compound & space group & system & theory & remark & result \\
\hline
Ba6Bi3N2 & I4/mmm & - & DFT-PBEsol & - & lowest optical-branch frequency at the BZ center (negative for an imaginary mode) 22.08 cm⁻¹ \\
BaCaTi$_{2}$O$_{6}$ & Pmm2, no. 25 & on the lattice of BaSrTi2O6 & DFT-r2SCAN & - & lowest optical-branch frequency at the BZ center (negative for an imaginary mode) -62.06 cm⁻¹ \\
Sc$_{2}$FeC$_{2}$ & C2/m, no. 12 & - & PET-OMat-S (machine-learned potential) & - & lowest optical-branch frequency at the BZ center (negative for an imaginary mode) 142.4 cm⁻¹ \\
LaScO$_{3}$ & P3m1, no. 156 & - & MACE-MPA-0 (machine-learned potential) & - & lowest optical-branch frequency at the BZ center (negative for an imaginary mode) 116.4 cm⁻¹ \\
sellaite (MgF$_{2}$) & - & -1% biaxial strain in the (001) plane & DFT-PBEsol & - & lowest optical-branch frequency at the BZ center (negative for an imaginary mode) 76.10 cm⁻¹ \\
PtCuGaZn & F$\bar{4}$3m, no. 216 & - & DFT-PBEsol & - & lowest optical-branch frequency at the BZ center (negative for an imaginary mode) 103.6 cm⁻¹ \\
La$_{6}$Bi$_{3}$PSe$_{2}$ & C2/m, no. 12 & - & DFT-PBEsol & - & lowest optical-branch frequency at the BZ center (negative for an imaginary mode) 44.44 cm⁻¹ \\
ordered W$_{0.25}$Mo$_{0.75}$ & P2$_{1}$/m, no. 11 & - & PET-OMat-S (machine-learned potential) & - & lowest optical-branch frequency at the BZ center (negative for an imaginary mode) -101.7 cm⁻¹ \\
Re$_{3}$Si & Fm$\bar{3}$m, no. 225 & - & DFT-HSE06 & - & lowest optical-branch frequency at the BZ center (negative for an imaginary mode) 125.4 cm⁻¹ \\
Pb$_{7}$Bi$_{3}$O$_{2}$ & I4/mmm, no. 139 & - & DFT-PBEsol & - & lowest optical-branch frequency at the BZ center (negative for an imaginary mode) -35.12 cm⁻¹ \\
K2CuCoH6 & P-3m1 & - & MACE-MPA-0 (machine-learned potential) & - & lowest optical-branch frequency at the BZ center (negative for an imaginary mode) 85.09 cm⁻¹ \\
CrPd12Zn3 & P4/mmm & - & PET-OMat-S (machine-learned potential) & - & lowest optical-branch frequency at the BZ center (negative for an imaginary mode) 49.22 cm⁻¹ \\
MgHgCdS3 & P3m1 & on the lattice of MgHgZnS3 & DFT-PBEsol & - & lowest optical-branch frequency at the BZ center (negative for an imaginary mode) 14.05 cm⁻¹ \\
HT-TiPtGe & Pnma, no. 62 & - & PET-OMat-S (machine-learned potential) & - & lowest optical-branch frequency at the BZ center (negative for an imaginary mode) 58.92 cm⁻¹ \\
CuAg$_{3}$Al$_{3}$ & R3m, no. 160 & - & PET-OMat-S (machine-learned potential) & - & lowest optical-branch frequency at the BZ center (negative for an imaginary mode) 38.88 cm⁻¹ \\
Y2Co2In & P4/mbm & - & PET-OMat-S (machine-learned potential) & - & lowest optical-branch frequency at the BZ center (negative for an imaginary mode) 87.53 cm⁻¹ \\
MgCr$_{5}$Te$_{8}$ & F$\bar{4}$3m, no. 216 & - & MACE-MPA-0 (machine-learned potential) & - & lowest optical-branch frequency at the BZ center (negative for an imaginary mode) 57.79 cm⁻¹ \\
CoAuAl & F$\bar{4}$3m, no. 216 & - & EAM (force field) & not the ground state & lowest optical-branch frequency at the BZ center (negative for an imaginary mode) 161.2 cm⁻¹ \\
Ba$_{2}$PdLi$_{3}$Ga$_{4}$ & P$\bar{4}$m2, no. 115 & - & PET-OMat-S (machine-learned potential) & - & lowest optical-branch frequency at the BZ center (negative for an imaginary mode) -34.72 cm⁻¹ \\
PtAl$_{4}$Si & P4/mmm, no. 123 & - & BEEF-vdW & - & lowest optical-branch frequency at the BZ center (negative for an imaginary mode) 133.9 cm⁻¹ \\
TiPt$_{2}$Al & P4/mmm, no. 123 & -3% biaxial strain in the (001) plane, other dimensions held & EAM (force field) & doubtful: it relaxed to a cell whose proportions differ from the given one's by over 8% & lowest optical-branch frequency at the BZ center (negative for an imaginary mode) 73.93 cm⁻¹ \\
Cu$_{4}$CdAl & C2/m, no. 12 & - & DFT-r2SCAN & - & lowest optical-branch frequency at the BZ center (negative for an imaginary mode) 55.76 cm⁻¹ \\
CrFe2Co & I-4m2 & - & MACE-MPA-0 (machine-learned potential) & - & lowest optical-branch frequency at the BZ center (negative for an imaginary mode) 113.2 cm⁻¹ \\
Ba3Y2MoO9 & P-3m1 & - & PET-OMat-S (machine-learned potential) & - & lowest optical-branch frequency at the BZ center (negative for an imaginary mode) -78.77 cm⁻¹ \\
Rb$_{4}$MoS$_{4}$ & P$\bar{4}$3m, no. 215 & - & DFT-r2SCAN & - & lowest optical-branch frequency at the BZ center (negative for an imaginary mode) 36.08 cm⁻¹ \\
Mg$_{3}$STe$_{2}$ & Imm2, no. 44 & - & PET-OMat-S (machine-learned potential) & - & lowest optical-branch frequency at the BZ center (negative for an imaginary mode) 53.33 cm⁻¹ \\
KIBr$_{2}$ & R$\bar{3}$m, no. 166 & - & DFT-PBEsol & - & lowest optical-branch frequency at the BZ center (negative for an imaginary mode) 52.74 cm⁻¹; average high-frequency dielectric constant 3.041; static refractive index n(0) averaged over directions 1.744; Δn (n$_{e}$ − n$_{o}$) 0.682 \\
Ni$_{3}$AuSe & Pm$\bar{3}$m, no. 221 & - & PET-MAD-S 1.6 (machine-learned potential) & - & lowest optical-branch frequency at the BZ center (negative for an imaginary mode) -138.5 cm⁻¹ \\
FeCoNi$_{6}$ & Pmm2, no. 25 & - & MACE-MPA-0 (machine-learned potential) & - & lowest optical-branch frequency at the BZ center (negative for an imaginary mode) 138.8 cm⁻¹ \\
TiPt$_{4}$Cu & F$\bar{4}$3m, no. 216 & - & DFT-r2SCAN & - & lowest optical-branch frequency at the BZ center (negative for an imaginary mode) -75.94 cm⁻¹ \\
Si & C2/m & +3.6% biaxial strain in the (010) plane & GFN1-xTB (tight binding) & - & lowest optical-branch frequency at the BZ center (negative for an imaginary mode) 98.31 cm⁻¹ \\
C$_{3}$S$_{8}$ & P$\bar{1}$, no. 2 & - & rVV10 & - & lowest optical-branch frequency at the BZ center (negative for an imaginary mode) 37.86 cm⁻¹ \\